{"formula": "Mo3Ir", "sg": "Pm-3n", "case": "-0.75% biaxial strain in the (110) plane", "xc": "PET-OMat-S (machine-learned potential)", "energy relative to the unstrained structure [meV/atom]": 1.823, "average in-plane stress (tensile positive) [GPa]": -2.548}